Computed values

According to RPBE//rev-vdW-DF2, the reaction AlHI* → AlH* + I* on Al/Cu-terminated θ-CuAl2(101) (remark: this method puts whole depositions too far uphill) has a reaction energy with each species adsorbed separately of -0.04 eV.